Ti2Ge (10-10) in P-62m, 17.9 Å film | DFT-PBEsol | E_surf: 2.4 J/m²
LuCuO2 in R-3m, Hf dopant on a Lu site, 1 in 7 | PET-OMat-S (machine-learned potential) | substitution energy: 0.8 eV
ZrTa4C5 in I4/mmm, Ti dopant on a Ta site (site 2 of 2), 1 in 20 | HSEsol | DOS within ~0.4 eV of E_F: 0.246 states/eV per atom
TaCu2Al (110) in P4/mmm, 4.0 Å film | r²SCAN+SOC | E_surf: 1.9 J/m²
Cs4Te3Se3 in P1 | DFT-r2SCAN | mean nearest-neighbour (NN) separation for selenium: 2.568 angstrom
PdSn (10-10) in P63/mmc, 7.1 Å film | r²SCAN+rVV10 | E_surf: 1.2 J/m²
cristobalite SiO2 (101) in P41212, 8.2 Å film | WC | ionization potential: 8.5 eV; vs expt.: SiO2 (amorphous): ionisation energy 9.4 eV
SrYCuSTe2 in Cmcm | DFT-r2SCAN | calculated band gap: 0.9 eV
GaAlBAs3 in Pm | DFT-HSE06 | formation energy per atom: -0.3 eV/atom
VMo2NbSe8 in P-6m2 | DFT (LDA) (remark: doubtful) | DOS within ~0.4 eV of E_F: 0.392 states/eV per atom | degree of spin polarisation around E_F: -4.60 %
VNiGa in I4mm, neutral Ni vacancy, 27-atom cell, from the pure elements | r²SCAN+rVV10 | formation energy E_f: 1.5 eV
Bi3O4Br in P4/mmm, neutral Bi vacancy (8-fold site), 32-atom cell | DFT-HSE06 | calculated HOMO-LUMO energy gap ΔE_HL: 0.000 eV
AgCuHgSiS4 in I-4, (100) surface, 8.3 Å film | r²SCAN+D3(BJ)-ATM | E_surf: 0.8 J/m²
Ge4Sn3Si3C6 in Cm | DFT-r2SCAN | DOS within ~0.4 eV of E_F: 0.078 states/eV per atom | energy relative to the composition-weighted average of Ge2Si3C3 and Ge2Sn3C3 in their Pm forms: 27.92 meV atom⁻¹
ZrTa2NbN4 in P-6m2, neutral Nb vacancy, 32-atom cell, from the pure elements | PET-OMAD-S (machine-learned potential) | formation energy E_f: 1.6 eV
BaAu2SiSe4 in I222, neutral Ba vacancy, 32-atom cell | DFT-HSE06 | calculated widest band gap in the vicinity of the Fermi level: 1.528 eV | calculated HOMO-LUMO energy gap ΔE_HL: 0.000 eV
Sc8Ag4Zn3Cd in Fmm2 | PET-OMat-S (machine-learned potential) | transverse acoustic velocity v_T in polycrystalline form: 2.409 km/s | θ_D from the mean sound velocity: 295.3 K
Li2Cu2TiS4 (001) in I-42m, 22.5 Å film | DFT-r2SCAN | nearest-neighbor distance averaged over all atoms: 2.296 angstrom | distance between the top and bottom atomic planes of the slab: 21.02 angstrom | shortest interatomic distance: 2.208 angstrom
MgBrAt in C2/m, sheet, 1 layer | DFT (LDA) | calculated band gap: 3.1 eV
La3AgN in Cmcm, neutral La vacancy (14-fold site), 30-atom cell, from the pure elements | DFT-r2SCAN (remark: doubtful: it includes the strain energy of another functional's geometry) | formation energy E_f: 1.8 eV
Pt in I4/mmm, Au on a lattice site, 1 in 32 | r²SCAN+SOC | DOS within ~0.4 eV of E_F: 1.029 states/eV per atom
CdTe (100) in Pnma, 14.1 Å film | Stillinger-Weber (force field) | E_surf: 0.2 J/m²
KRhSe2 (11-20) in P-3m1, 9.6 Å film | DFT-HSE06 | E_surf: 0.7 J/m²
Ti2FeAl3 in P63/mmc | PBEsol+DMFT | largest paramagnetic-state d-shell local moment at long times: 0.695 μ_B | maximum instantaneous local moment of a d shell: 1.891 μ_B